Simulation summary

Formula & Space group & Method & Result \\
\hline
trigonal Li2BeF4 & No. 164 & DD-r2SCANH & calculated VBM–CBM gap 15.26 eV \\
V2Re3Ru2Al3 & P4/mmm & r2SCAN & incompressibility 253 GPa \\
monoclinic La2MnVO6 & No. 14 & r2SCAN+U & calculated VBM–CBM gap 0.70 eV \\
monoclinic LuMg2TaN4 & No. 13 & r2SCAN & signed distance to the hull of all other phases (positive above) 27 meV/atom \\
CaGa2Al2 & I4/mmm & PBE & net magnetization 0.00 μB per atom \\
orthorhombic Ca3Cu3Ge4 & No. 63 & r2SCAN & net magnetization 0.00 μB per atom \\
rhombohedral Mn3Fe2O4F4 & No. 160 & r2SCAN+U & V/N 12.7 Å3/atom \\
orthorhombic MgMn2(BO3)2 & No. 18 & r2SCAN+U & maximum on-site magnetic moment 4.24 Bohr magnetons; magnetization 0.00 T; min(E_non-FM) − E_FM -14 meV per magnetic atom \\
monoclinic MnFeO3 & No. 5 & PBE, unrelaxed & avg. AM spin splitting (DFT-PBE) 0.050 eV; PBE maximum altermagnetic splitting ΔE_max 0.34 eV; largest on-site moment m_max in GGA-PBE 3.40 Bohr magnetons \\
cubic LiLaEuCd & No. 216 & r2SCAN & shear modulus μ 16.5 GPa; Young's modulus E 42 GPa \\
RbOsTaO6 & Imma & r2SCAN+rVV10 & formation energy from the elements -2.11 eV atom⁻¹ \\
rhombohedral Mg2AlSbO6 & No. 146 & r2SCAN & formation energy from the elements -2.62 eV atom⁻¹ \\